Computed values

## amorphous In-Ga-Zn-O (In:Ga:Zn = 1:1:4), Zn atom (bonded to 4 O; to 3 O without the defect; 3.87 Å from the defect) at an O vacancy with one H 3.8 Å away (charge -1; as H on metal; the missing O was bonded to 1 In, 1 Ga and 2 Zn; the metals nearest to the vacant site are Zn at 1.6 Å, In at 1.6 Å, Zn at 2.1 Å, Zn at 2.4 Å and Ga at 2.9 Å)
HSE06 on r2SCAN geometries results
remark: such values missed their lab check; a learned potential made the glass; it may ionize in a larger cell; metals trap two of the electrons, and in HSE06 such forms are almost never as stable as charge +1
QCC C_Q for Zn-67: 31.7 MHz

## amorphous In-Ga-Zn-O (In:Ga:Zn = 2:1:3), Zn atom (bonded to 4 O; 3.66 Å from the defect) at an O vacancy holding one H (charge +1; as H on metal; the missing O was bonded to 3 In and 1 Zn; nearest metals In at 2.0 Å, Zn at 2.3 Å, In at 2.4 Å, In at 2.5 Å and Zn at 2.8 Å)
r2SCAN results
remark: such values missed their lab check; a learned potential made the glass
QCC C_Q for Zn-67: -17.8 MHz
EFG asymmetry parameter η: 0.85

## a-InZnO (In:Zn = 1:2), Zn atom (bonded to 4 O; 2.41 Å from the defect) at an O vacancy holding two H (charge +2; as one H on metal and a hydroxyl; the missing O was bonded to 2 In and 2 Zn; nearest metals In at 2.1 Å, Zn at 2.1 Å, Zn at 2.4 Å, In at 2.8 Å and Zn at 3.0 Å)
HSE06 on r2SCAN geometries results
remark: such values missed their lab check; a learned potential made the glass; the sign means little, as η is near 1
QCC C_Q for Zn-67: -21.1 MHz

## amorphous In-Ga-Zn-O (In:Ga:Zn = 1:2:1), Zn atom (bonded to 4 O at 1.94 to 2.01 Å), defect-free, quenched sample 5
r2SCAN results
remark: such values missed their lab check; a learned potential made the glass; the sign means little, as η is near 1
QCC C_Q for Zn-67: -16.9 MHz
EFG asymmetry parameter η: 0.91